Crystal & Space group & System & Functional & Remark & Result \\
\hline
Pt5AlGa & P4/mmm & - & r2SCAN meta-GGA & - & volume 15.6 Å³ per atom \\
YCoAl5 & P4/mmm, #123 & - & HSE06 hybrid DFT & - & density of states within about 0.2 eV of the Fermi level 0.221 states/eV per atom; shear modulus (Hill average) 79.04 GPa; Young's modulus (Hill average) 187.7 GPa; elastic constant C11 217.5 GPa; elastic constant C12 40.40 GPa; elastic constant C13 41.55 GPa \\
Pb3S2Se & C2/c & - & WC & doubtful & hole mass (harmonic mean over directions) 0.113 m_e \\
AlNbO4 & P2/c, #13 & - & DFT-LDA & doubtful: it includes the strain energy of another functional's geometry & energy of formation -3.21 eV per atom \\
SiGe4C & P3m1, #156 & - & DFT (PBEsol) & without LO-TO splitting & top optical phonon 633 cm⁻¹ \\
LaY2TiO & P4/mmm, #123 & in the LaY2ZrO lattice & r2SCAN meta-GGA & - & net moment 0.43 μB per atom \\
Cd3SSeTe & Imm2, #44 & - & DFT (PBEsol) & - & volume 28.8 Å³ per atom \\
ordered Na1.5Li0.5SrO2 & Cm, #8 & -2% isotropic strain within the (100) plane & r2SCAN meta-GGA & - & lattice constant a 14.18 Å; lattice constant b 3.581 Å; lattice constant c 6.219 Å; density 3.681 g/cm³; mean distance to the nearest neighbour 2.226 Å; shortest distance from O to its first shell of neighbours 1.943 Å \\
ordered Cs1.5Rb0.5AuP & Pm, #6 & - & DFT (PBEsol) & - & calculated smallest direct gap 0.728 eV \\
Hf4In2CO & P-3m1, #164 & - & r2SCAN meta-GGA & - & density of states within about 0.2 eV of the Fermi level 0.450 states/eV per atom \\
SrYRu2Si2 & P4mm & - & DFT (PBEsol) & - & resistivity at 300 K 62.4 μΩ cm \\
NbAu4 & I4/m, #87 & uniaxial strain ε = -0.8% along [001] & HSEsol & - & calculated band gap 0.00 eV \\
Zn5NiO6 & C2/m, #12 & strained +1.5% in shear between [100] and [010] & DFT (PBEsol) & without LO-TO splitting & top optical phonon 500 cm⁻¹ \\
Ca2Mn3As2O2 & I-4m2 & - & SOGGA & - & density of states within about 0.2 eV of the Fermi level 0.577 states/eV per atom; spin polarisation near the Fermi level -28.53 %; largest spin moment on one atom 3.439 μB \\
TlKHgTe & F-43m & - & MS-B86bl & - & hole mass (harmonic mean over directions) 1.124 m_e \\
Pb2ZnO2I2 & C2/m, #12 & - & DFT-LDA & - & energy of formation -1.22 eV per atom \\
BaMg2As2O8 & R-3 & at 6 GPa & HSE06+BSE & - & binding energy of the lowest direct exciton 0.783 eV; energy of the lowest bright exciton 4.984 eV; refractive index at 589 nm with excitons 1.851 \\
Zr2PdPtCu2In2 & P-4m2, #115 & - & DFT (PBEsol) & - & volume 16.8 Å³ per atom \\
HfCoGe2 & P4/nmm, #129 & +4.5% isotropic strain within the (110) plane & HSE06 hybrid DFT & - & calculated band gap 0.00 eV \\
BiSb3Ge2O10 & P1, #1 & - & DFT (PBEsol) & - & calculated band gap 2.32 eV \\
CdRh2In & Fm-3m & - & MACE-MPA-0 (machine-learned potential) & without LO-TO splitting & top optical phonon 165 cm⁻¹ \\
Nb4V2CN & P-3m1, #164 & - & r2SCAN meta-GGA & - & calculated band gap 0.00 eV \\
MoPAs & Cmc21 & - & WC & - & density of states within about 0.2 eV of the Fermi level 0.180 states/eV per atom \\
Ca3Cd2 & Immm, #71 & - & HSE06 hybrid DFT & - & lowest optical phonon at the zone centre (negative if imaginary) 50.34 cm⁻¹ \\